Calculated properties

Calculations on germanium-doped InAlP₂ (P-4m2) with [Ge_Al] = 1.4×10²¹ cm⁻³ (12.5% of that sublattice) (ordered alloy, periodic array of neutral dopants, at the undoped r2SCAN lattice, no spin-orbit coupling) with HSE06 on r²SCAN geometries (remark: not checked against measurements) yield a computed mean energy of the majority-spin in-gap impurity band above the valence band maximum of 1.72 eV, a computed bottom of the majority-spin impurity band in the band gap, measured from the valence band maximum of 1.38 eV, a computed energy from the top of the valence band to the top of the majority-spin impurity band within the bandgap of 1.82 eV, a fractional occupation of the majority-spin impurity band in the band gap of 100 %, a Ge site-projected character of the majority-spin impurity band (IB) within the bandgap of 29 % and a percentage of the dopant-induced majority-spin band in the gap residing on the atoms next to germanium of 43 %.
With rev-vdW-DF2, we obtain for the band of the antisymmetric Ga-O stretch of OH bonded to Ga (one mode per cell) at the reacting site before the step Ga-O-H* + HfCl4 → Ga-O-HfCl3* + HCl (earlier: GaMe3 binds at O-H and loses Me as CH4, then H2O replaces the grafted group's Me with OH, releasing CH4 (twice)) on alpha-cristobalite SiO₂ (101) surface carrying 4.9 × 10¹⁴ single silanols/cm² (1.6 nm² cell) (remark: such values missed their lab check in r2SCAN+rVV10; less sure, as it couples to atoms that were held) an ω_harm of 646 cm-1.
Calculations on an O vacancy near the interface of amorphous HfO2 on amorphous In2O3 (4.1 Å into the amorphous HfO2 from interface 1, at a site bonded to 4 Hf) with HISS (remark: one site in one model; one charge is only metastable; the defect moves or rebonds away from this site; a lower structure may be missing; the same calculation in HSE06 missed its lab check) yield a defect level (+2/0) above EV of a-In₂O₃ of 4.90 eV.
With LAK on r²SCAN geometries, we obtain for an O atom (bonded to 2 Ga and 1 Zn; 4.00 Å from the defect) at an O vacancy (charge 0; the missing O was bonded to 2 Ga and 1 Zn; nearest metals Zn at 1.5 Å, Ga at 1.9 Å, Ga at 2.4 Å, Ga at 2.9 Å and Zn at 3.2 Å) in amorphous Ga-Zn mixed oxide with a molar Ga-to-Zn ratio of 1:2 (remark: such values missed their lab check; a learned potential made the glass; includes a lasting rearrangement of the glass) an oxygen-17 quadrupolar coupling C_Q of 4.76 MHz.
With HSE06 on r²SCAN geometries, we obtain for an O atom (bonded to 2 Ga and 2 Zn at 1.88 to 2.26 Å) in amorphous Ga-Zn mixed oxide with a molar Ga-to-Zn ratio of 2:1 (defect-free, quenched sample 6) (remark: such values missed their lab check; a learned potential made the glass) an oxygen-17 quadrupolar coupling C_Q of 2.53 MHz.
With DFT-r2SCAN, we obtain for a free-standing 0.66 nm thick (112) film of tetragonal NbP (niobium phosphide) (space group I4₁md, #109) (6 atomic layers, unlike faces with the top one Nb-terminated, with 3.4 N atoms/nm² adsorbed in an ordered layer on the top face) (remark: magnetic here, unlike the bulk, perhaps spuriously; functionals differ widely on its moments) a DOS(EF) normalised by the number of atoms in the conductor of 0.587 states/(eV atom).
Calculations on aqueous-phase Si–Cl cleavage through NH₃ attack on a Si(SiH₃)₃–Cl cluster representing silicon after halogen etching (3 further explicit waters, etchant at 1 mol/L, associative path) with r²SCAN-D4/SMD//B3LYP-D4 (remark: this method missed its lab check; rough, as its top isn't a saddle) yield a Gibbs free energy barrier at 25 °C (largest rise from the reactants or any preceding minimum) of 45.1 kJ mol⁻¹ and a base-10 logarithm of the per-bond Eyring rate in s⁻¹ at 25 °C and an etchant concentration of 1 mol L⁻¹ of 4.9.
Calculations on Clᵢ migration in tetragonal NbAl₃ intermetallic (space group I4/mmm, #139) (in the fastest direction, within the (001) plane) with RPBE + harmonic transition-state theory on rescaled r²SCAN geometries and vibrations (remark: not checked against measurements; most of the impurity would be trapped at vacancies, so a measured diffusivity would be lower) yield a common logarithm of the diffusion constant in m² s⁻¹ at 100 °C of -16.1, a common logarithm of the diffusion constant in m² s⁻¹ at 400 °C of -12.0, a common logarithm of the diffusion constant in m² s⁻¹ at 800 °C of -10.1, an effective activation energy of diffusivity, −kB d(ln D)/d(1/T), at 400 °C of 0.69 eV and a log₁₀ of the diffusivity prefactor in m²/s at 400 °C of -6.8.
With HSE06 on r²SCAN geometries, we obtain for a Ga atom (neighbours O at 1.84, 1.84 and 1.87 Å; H at 1.55 Å; nearest metal Ga at 2.78 Å; 1.55 Å from the defect) at an O vacancy holding two H (charge 0; as two H on metals; the missing O was bonded to 3 Ga; nearest metals Ga at 1.7 Å, Ga at 1.9 Å, Ga at 2.3 Å, Ga at 3.3 Å and Ga at 3.4 Å) in amorphous Ga-Zn mixed oxide with a molar Ga-to-Zn ratio of 5:1 (remark: such values missed their lab check; a learned potential made the glass) a quadrupole interaction constant C_Q of the ⁷¹Ga nucleus of -28.3 MHz and an electric field gradient asymmetry parameter of 0.68.
Calculations on randomly placed W atoms on Al sites in cubic Al (space group Fm3̄m, #225) (5.8 per 100 lattice sites) with DFT-PBEsol yield an rms displacement u_rms of atoms from their lattice sites of 0.08 Å and a max. principal strain vs. ideal crystal of equal volume, any cell, ±2 % points of 0.7 %.
Calculations on a Si atom (in I2Si; bonded to 2 I, and to Ge of the surface) of reacted SiI4 (split into I2Si (on Ge) and 2 × I (on Ge)) on clean Ge(100)-p(2×2) surface with asymmetric dimers (coverage 0.78 per nm²) with PBEsol ΔSCF on r²SCAN+rVV10 geometries (remark: not checked against measurements; other products may be lower) yield a Si 2p3/2 chemical shift referenced to the silicon atom bonded to 4 I in the free SiI₄ molecule of -3.38 eV.
Calculations on oxygen loss from adsorbed HCOOH (HCOOH* → CHOH* + O*) on the Rh(211) slab carrying 1.7 preadsorbed C5H4Me groups per nm² (1.78 nm² cell) with optB88-vdW//rev-vdW-DF2 (remark: the same calculation in rev-vdW-DF2 missed its lab check on clean surfaces' barriers; the layer has a lower arrangement that the search missed) yield a forward activation barrier from the adsorbed reactant of 0.85 eV and an activation barrier for the back reaction starting from separately adsorbed products of 1.02 eV.
With rev-vdW-DF2, we obtain for C₂H₂* on Mo₃Si(110) (Si-terminated) with 11.8 N per nm² pre-adsorbed (1.35 nm² cell) (remark: the surface itself rearranges; the layer rearranges into a higher form than its reference, and a lower one may exist; the layer has a lower arrangement that the search missed; may include a further rebuilding of the surface) a minimum adsorbate–surface C–Si distance of 1.82 Å, a minimum adsorbate–surface C–Mo distance of 2.24 Å, a d_max(C-H) within the adsorbate of 1.10 Å and a C–C bond distance in the adsorbate of 1.36 Å.
With r²SCAN+rVV10 on rev-vdW-DF2 geometries, we obtain for an ordered monolayer of the carboxylic acid C8H8O2 (R-COOH → RCOO* + ½ H2, R = benzyl) on bare (111)-oriented gold surface (4.58 molecules per nm², 2 per cell) (remark: this kind of calculation missed its lab check; such changes were mostly too negative; without the herringbone reconstruction) a work-function modification Δϕ due to the coating of -0.48 eV.
Calculations on the band of the symmetric N-H stretch of hydrogen-bonded NH2 bonded to Al and Hf (one mode per cell) at the reacting site after the step N-H* + N-Hf(NH2)3* → (N)2Hf(NH2)2* + NH3 (earlier: HfCl4 binds at N-H and loses Cl as HCl, then NH3 replaces the grafted group's Cl with NH2, releasing HCl (three times)) on AlN(10-10), with one NH2 on each top Al and one H on each top N (0.9 nm² cell) with rev-vdW-DF2 (remark: the product may have lower forms) yield an ω_harm of 3181 cm-1.
With rev-vdW-DF2, we obtain for Mo adatom on a freestanding MoSi₂N₄ monolayer (remark: such values missed their lab check) a (0/1+) donor level above the valence band of 0.80 eV, a (0/1+) donor level below the conduction band of 0.96 eV and a Fermi-level position of the +1/0 charge-state transition, with the vacuum level as zero of -4.78 eV.